## ZnCdS2 [Pmc21]
SCAN+rVV10 results
computed smallest direct gap: 1.906 eV

## BaO4Br2 [Ccce]
r²SCAN+D3(BJ) results
mean electron mass: 0.67 electron masses